DFT results

When an Al atom (bonded to 1 H at 1.68 Å and 3 O at 1.74 to 1.80 Å; bonded to the added H; 2.8 Å into the amorphous Al2O3 from the electrode's outer plane) at H on O's site (1.8 Å into the amorphous Al2O3 from the electrode's outer plane) in a stack of amorphous Al2O3 between TiN(001) electrodes with 5.2 more O per nm² is calculated with PBEsol ΔSCF on r2SCAN geometries (remark: atoms' shifts narrowly missed their lab check; one small model of the interface; the stack has a lower, rebuilt form; the oxide's binding energies are probably too high), the Al 2p XPS peak position in binding energy (E$_{F}$ = 0, calibrated to one measured peak) is 74.31 eV.